Compound  Space group  Theory  Remark  DOS within ~0.4 eV of E_F [states/eV per atom]
RuPtO4  #65  r2SCAN-L  doubtful: the cells may be in different spin or electronic states, so their differences needn't come from the stated change  0.580
Zr3Sc3Ru2Pt4  I4/mmm  HSE06  -  0.467